We ran finite-field PBEsol on those unreacted O-H bonds that were held in place (5 per cell) around the step O-H* + Hf(MeCp)2Me(OMe) → O-Hf(MeCp)2(OMe)* + CH4 on α-cristobalite SiO2(101) surface with 4.9 single silanol groups per nm² (1.6 nm² cell) (remark: not checked against measurements; another conformer than in r2SCAN+rVV10; the product may have lower forms; each bond is taken as a local mode) and found that its summed infrared intensity of their stretches (after the step, field normal to the surface) is 26 km/mol.